DFT results

When Ag2In2SeS3 (#6) is calculated with LDA (remark: doubtful: it includes the strain energy of another functional's geometry), the energy of mixing from AgInS2 and AgInSe2 in the Pmn21 structure is 0.526 meV/atom.